Calculations on a two-dimensional crystal of InGaSe2 (parallel bilayer, Se-on-Se stacking) with PBE+D3(BJ) (remark: doubtful) yield an electron affinity of 4.63 eV. With GGA-PBE, we obtain for a two-dimensional crystal of WSSe (2L, parallel, top-layer S over bottom-layer Se) (remark: doubtful) an electron affinity of 3.22 eV. Calculations on a sheet of InS with HSE06 yield an electron affinity of 4.12 eV. With LDA, we obtain for a two-dimensional crystal of HfSe2 (bilayer, one layer rotated by 180°, Se directly above Se) an electron affinity of 5.37 eV. With HSEsol, we obtain for a two-dimensional crystal of MgCl2 (bilayer, one layer rotated by 180°, Cl directly above Cl) an electron affinity of 2.01 eV. With revPBE+D3, we obtain for a two-dimensional crystal of SnSSe (180°-twisted bilayer, Se-on-Sn stacking) (remark: doubtful) an electron affinity of 5.93 eV. With SCAN, we obtain for a sheet of CdCl2 (two layers, parallel, Cl over Cd) an electron affinity of 4.06 eV. With PBE+D3(BJ), we obtain for a two-dimensional crystal of GaTe (180°-twisted bilayer, Te-on-Ga stacking) an electron affinity of 4.07 eV. Calculations on a two-dimensional crystal of HgGeSe2 (parallel bilayer, Se-on-Se stacking) with rev-vdW-DF2 (remark: doubtful: the smearing may have much effect on the result) yield an electron affinity of 5.57 eV. With r²SCAN+D4, we obtain for a two-dimensional crystal of GaSe an electron affinity of 3.62 eV. With TPSS, we obtain for a sheet of WTe2 (two layers, turned 180°, Te over a hollow) an electron affinity of 3.64 eV. Calculations on a two-dimensional crystal of WS2 (parallel bilayer, S-on-S stacking) with LDA yield an electron affinity of 3.73 eV.